Calculated properties

Ti2Ni3Pd3 (C222) by WC (remark: doubtful: it includes the strain energy of another functional's geometry) -> ΔH<sub>mix</sub> relative to TiPd<sub>3</sub> (I4/mmm) and TiNi<sub>3</sub> (I4/mmm) 40.32 meV/atom